* low-density amorphous InGaZnO4 (4.75 g/cm³), O atom (bonded to 1 In, 1 Ga and 1 Zn; 3.50 Å from the defect) at an O vacancy (charge 0; the missing O was bonded to 2 In, 1 Ga and 1 Zn; nearest metals Zn at 1.8 Å, Ga at 1.9 Å, In at 2.6 Å, In at 2.6 Å and Ga at 3.3 Å): LAK on r2SCAN geometries (remark: such values missed their lab check; a learned potential made the glass) oxygen-17 quadrupolar coupling C_Q 4.05 MHz